* TaHf2C3 [No. 139]: r2SCAN+SOC N(E) within ~0.2 eV of E_F 0.198 states/eV per atom
* Ga4InAgTe4Se4 [No. 111]: GGA-PBEsol C33 40.23 GPa, C44 17.20 GPa, highest zone-center phonon frequency of the computed cell 252.1 1/cm, Poisson's ratio (Voigt–Reuss–Hill average) 0.295, v_L (polycrystal) 3.187 km/s, speed of sound (shear waves, polycrystal) 1.717 km/s
* AlNbO4 [F-43m]: GGA-PBEsol heat of formation -2.8 eV atom⁻¹
* Ag4Sr3BaSb4 [No. 12]: MS-B86bl (remark: doubtful: it includes the strain energy of another functional's geometry) heat of formation -0.8 eV atom⁻¹
* antiperovskite Mn4N [Pm-3m], at 12 GPa: r²SCAN lowest ω_opt(Γ) (< 0 if imaginary) 144.6 1/cm
* K2MgCaI6 [No. 6]: mBJ (remark: doubtful) hole effective mass (harmonic mean over directions) 1.647 m0
* ordered In0.5Al0.5O [No. 8]: evGW0@r2SCAN calculated band-gap energy 1.5 eV
* orthorhombic dicadmium stannate: LDA (remark: doubtful: it includes the strain energy of another functional's geometry) heat of formation -1.6 eV atom⁻¹